DFT results

Crystal, Space group, Functional, Result
Tl2CeBiSe4, P2/m, r2SCAN+rVV10, hole effective mass along the b axis 26 m_e
C17H11NO, P-1, r2SCAN+rVV10, hole band mass in a direction inclined at 9° to [100] 4.7 m_e; effective mass of holes at 13° to the ac-plane normal 6.5 m_e
TlAgGa2Cl8, R-3, r2SCAN+rVV10, hole effective mass in the ab plane 6.7 m_e; effective hole mass along the crystallographic c axis 18 m_e
RbAsO2, Pbcm, r²SCAN, hole effective mass along a 3.5 m_e; effective hole mass along the crystallographic c axis 5.9 m_e; hole effective mass along the b axis 8.0 m_e
CuMo3O10·H2O, Pnma, r²SCAN, hole effective mass along a 1.3 m_e; hole effective mass along the b axis 2.8 m_e
KLuPo2, P63/mmc, r2SCAN+rVV10, hole effective mass in the ab plane 0.33 m_e; effective hole mass along the crystallographic c axis 6.4 m_e
KLa5V2O13, C2/m, r²SCAN, hole effective mass along the b axis 1.3 m_e; hole band mass in a direction inclined at 6° to [100] 24 m_e
La(SO4)Cl, P2_1/c, r²SCAN, hole effective mass along a 1.1 m_e; effective mass of holes along c* 9.3 m_e; hole effective mass along the b axis 11 m_e
Rb3PbNp2O9, P-3m1, r²SCAN, hole effective mass in the ab plane 13 m_e
TiSnO4, I-4m2, r²SCAN, hole effective mass in the ab plane 4.4 m_e; effective hole mass along the crystallographic c axis 6.1 m_e
Li4OCl2, I4/mmm, r²SCAN, hole effective mass in the ab plane 3.2 m_e; effective hole mass along the crystallographic c axis 5.8 m_e
MgIBr, C2/m, r2SCAN+rVV10, hole effective mass along the b axis 0.34 m_e; m_h* (10° from c*) 15 m_e; hole band mass in a direction inclined at 10° to [100] 49 m_e
Na2Sc(CO3)(PO4), P2_1/m, r²SCAN, hole mass 9° off [101] 23 m_e
C14H14O2Se, P-1, r2SCAN+rVV10, m_h* (11° from c*) 14 m_e; effective mass of holes at 5° to the ac-plane normal 32 m_e; hole band mass in a direction inclined at 11° to [100] 43 m_e
GdHCl2, P6_3/mmc, r2SCAN+rVV10, hole effective mass in the ab plane 2.2 m_e; effective hole mass along the crystallographic c axis 1.4 m_e
CmSb3O9, Cmcm, r²SCAN, hole effective mass along the b axis 1.6 m_e; hole effective mass along a 1.7 m_e
BaZn(SeO4)2, R-3, r²SCAN, hole effective mass in the ab plane 4.2 m_e; effective hole mass along the crystallographic c axis 8.3 m_e
LiHgNpCl6, P312, r2SCAN+rVV10, hole effective mass in the ab plane 12 m_e; effective hole mass along the crystallographic c axis 9.1 m_e
Sr3P4, Fdd2, r2SCAN+rVV10, effective hole mass along the crystallographic c axis 1.7 m_e; hole effective mass along a 1.8 m_e; hole effective mass along the b axis 2.2 m_e
ordered AgSe0.5S1.5, Cc, r²SCAN, hole effective mass along the b axis 1.2 m_e; hole band mass in a direction inclined at 3° to [100] 1.5 m_e; m_h* (3° from c*) 4.1 m_e
Na4IrO5, P-1, r²SCAN, hole mass 10° off [10−1] 13 m_e; hole mass 14° off [111] 19 m_e; hole mass m_h at 18° off the b-axis 37 m_e
Sr3GeN3, R-3, r²SCAN, hole effective mass in the ab plane 2.6 m_e; effective hole mass along the crystallographic c axis 0.51 m_e
RbZrS2F, P2_1/m, r2SCAN+rVV10, hole effective mass along the b axis 0.25 m_e; effective hole mass along the crystallographic c axis 5.3 m_e
tetrabasic lead sulfate (Pb5O4(SO4)), -, r²SCAN, hole eff. mass (11° from c) 1.7 m_e; hole effective mass along the b axis 3.8 m_e; valence-band hole effective mass at an angle of 11° to the reciprocal axis a* 8.7 m_e